Calculations on Zn(C2H5)2(a) → Zn(C2H5)(a) + C2H5(a) on chlorine-precovered molybdenum (110) at 8.0 Cl nm⁻² (1.12 nm² cell) with RPBE//rev-vdW-DF2 (remark: the layer rearranges into a higher form than its reference, and a lower one may exist; the saddle has no imaginary mode on a rigid slab; the reactant is unbound in this method, so this means little) yield an activation energy (Ea) relative to the adsorbed reactant state of 0.31 eV.
With optB88-vdW//rev-vdW-DF2, we obtain for the bond-breaking step CH3C(CH2)CH2* → CH2CCH2* + CH3* on η2-CuAl(001) (b < c < a) terminated in Al/Cu (remark: the same calculation in rev-vdW-DF2 missed its lab check) an activation energy (Ea) relative to the adsorbed reactant state of 1.71 eV.
Calculations on the reaction CH3CHCH* → CH2CHCH* + H* on Rh(100) with rev-vdW-DF2 (remark: this method missed its lab check) yield an activation energy (Ea) relative to the adsorbed reactant state of 0.28 eV.
With optB88-vdW//rev-vdW-DF2, we obtain for the reaction Al(acac)* → Al* + acac* on Al-terminated NiAl(100) (acac: acetylacetonate) (remark: the same calculation in rev-vdW-DF2 missed its lab check; DFT didn't follow the whole path) an activation energy (Ea) relative to the adsorbed reactant state of 0.33 eV.
Calculations on the reaction Ru(EtCp)(dmpd)* → Ru(dmpd)* + (EtCp)* on Ru(10-15) precovered with 1.2 (EtCp) per nm² (1.69 nm² cell, dmpd: 2,4-dimethylpentadienyl) with RPBE//rev-vdW-DF2 (remark: the barrier may be far too high, as the path may not begin at the reactant's lowest pose; the saddle is mainly another motion than the bond's breaking) yield an activation energy (Ea) relative to the adsorbed reactant state of 1.92 eV and a saddle-point energy with respect to the gaseous reactant of 1.21 eV.
With rev-vdW-DF2, we obtain for the surface reaction Si2Cl6(ad) → SiCl2SiCl3(ad) + Cl(ad) on the Si termination of C54-TiSi2(111) in the presence of 5.1 preadsorbed I atoms per nm² (1.36 nm² cell) (remark: this method missed its lab check on clean surfaces' barriers; the layer rearranges into a higher form than its reference, and a lower one may exist; only an estimate, as no saddle converged) an activation energy (Ea) relative to the adsorbed reactant state of 2.34 eV and a saddle-point energy with respect to the gaseous reactant of 1.85 eV.
With r2SCAN+rVV10//rev-vdW-DF2, we obtain for the reaction Co(iPr-dad)2* → Co(iPr-dad)* + iPr-dad* on Co/Si-terminated CoSi(100) precovered with 15.4 Si per nm² (1.56 nm² cell, iPr-dad: 1,4-diisopropyl-1,4-diazabutadiene) (remark: the same calculation in rev-vdW-DF2 missed its lab check on clean surfaces' barriers; the surface itself rearranges; an adsorbed state may be short-lived; the barrier may be far too high, as the path may not begin at the reactant's lowest pose; the energy of spin polarization is rev-vdW-DF2's; the layer is metastable; only an estimate, as no saddle converged; the slab's lower magnetic state isn't used) an activation energy (Ea) relative to the adsorbed reactant state of 0.39 eV.
With RPBE//rev-vdW-DF2, we obtain for the reaction Mo(NH3)Br3* → Mo(HBr)(NH2)Br2* on Mo/N-terminated β-Mo2N(001) (remark: the barrier may be too low, as DFT didn't follow the whole path; the barrier may be far too high, as the path may not begin at the reactant's lowest pose) an activation energy (Ea) relative to the adsorbed reactant state of 2.08 eV.
Calculations on the reaction Ru(Cp)* → Ru(cyclo[CCHCHCHCH])* + H* on Al/Ru-terminated RuAl(110) with optB88-vdW//rev-vdW-DF2 (remark: the same calculation in rev-vdW-DF2 missed its lab check) yield an activation energy (Ea) relative to the adsorbed reactant state of 1.14 eV.
With optB88-vdW//rev-vdW-DF2, we obtain for surface decomposition of CH3CHCHC* to CH3CCHC* + H* on the Al termination of Ni2Al3(10-11) (remark: the same calculation in rev-vdW-DF2 missed its lab check) an activation energy (Ea) relative to the adsorbed reactant state of 1.00 eV.
With rev-vdW-DF2, we obtain for the reaction Al(acac)Cl2* → AlCl2* + acac* on Al/Cu-terminated θ-CuAl2(101) (acac: acetylacetonate) (remark: this method missed its lab check; DFT didn't follow the whole path) an activation energy (Ea) relative to the adsorbed reactant state of 0.37 eV and a saddle-point energy with respect to the gaseous reactant of -0.73 eV.
With rev-vdW-DF2, we obtain for the reaction Rh(acac)3* → Rh(acac)2* + acac* on Al/Rh-terminated RhAl(110) (acac: acetylacetonate) (remark: this method missed its lab check; the barrier may be far too high, as the path may not begin at the reactant's lowest pose; DFT didn't follow the whole path) an activation energy (Ea) relative to the adsorbed reactant state of 1.12 eV.